Calculated properties

Compound; System; Method; Remark; Valence band maximum below the vacuum level [eV]
CoBrCl; 2D form; HSEsol; doubtful: the run may have ended in a false, metastable or unconverged electronic or spin state; 7.16
ZnCl₂; 2D form; HSEsol; -; 8.77